At the PET-MAD-S 1.6 (machine-learned potential) level, B4AsN3 (P-43m) shows a ΔE_mix vs. F4̄3m BN and F4̄3m BAs of 718.6 meV atom⁻¹.